{"compound": "TiAlC2", "space_group": "P-6m2", "method": "PET-OMat-S (machine-learned potential)", "G_VRH [GPa]": 75.20, "Young's modulus (Voigt–Reuss–Hill average) [GPa]": 197.0, "VRH Poisson's ratio": 0.310, "polycrystalline P-wave velocity [km s⁻¹]": 8.861, "transverse acoustic velocity vT in polycrystalline form [km s⁻¹]": 4.649, "ΘD (elastic) [K]": 680.0}
{"compound": "tetragonal MgRbH2F", "space_group": "No. 123", "method": "PET-MAD-S 1.6 (machine-learned potential)", "G_VRH [GPa]": 39.00, "Young's modulus (Voigt–Reuss–Hill average) [GPa]": 90.70, "C11 [GPa]": 73.02, "C12 [GPa]": 25.65, "C13 [GPa]": 25.07, "C33 [GPa]": 112.8}
{"compound": "cubic GaIrTiBa", "space_group": "No. 216", "method": "SevenNet-l3i5 (machine-learned potential)", "remark": "doubtful: the cell is unstable against strain in DFT", "G_VRH [GPa]": 5.63, "Young's modulus (Voigt–Reuss–Hill average) [GPa]": 16.58, "C11 [GPa]": 117.3, "C12 [GPa]": 96.87, "C44 [GPa]": 3.69, "VRH Poisson's ratio": 0.473}
{"compound": "monoclinic Hf3N4", "space_group": "No. 12", "method": "PET-OMAD-S (machine-learned potential)", "G_VRH [GPa]": 126.5, "Young's modulus (Voigt–Reuss–Hill average) [GPa]": 314.1, "VRH Poisson's ratio": 0.241, "polycrystalline P-wave velocity [km s⁻¹]": 5.832, "transverse acoustic velocity vT in polycrystalline form [km s⁻¹]": 3.407, "ΘD (elastic) [K]": 480.0}